Calculated properties

With r2SCAN meta-GGA, we obtain for defect stannite ZnGa2Se4 (I-42m) a volume of 24.0 Å³/atom.

Calculations on the (301) surface of Co4Pt5 (I4/mmm) with r2SCAN meta-GGA (remark: on (301), O next to Co, H to Pt) yield a barrier to splitting adsorbed H2O in r2SCAN of 0.61 eV, an energy of H2O's fragments side by side in r2SCAN of -1.17 eV and a transition-state energy for splitting H2O in r2SCAN of 0 eV.